{"formula": "TiPdGe (titanium palladium germanide)", "sg": "#187", "xc": "DFT-r2SCAN", "density of states within about 0.2 eV of the Fermi energy [states/eV per atom]": 0.449, "mean Fermi speed [10⁵ m/s]": 4.075}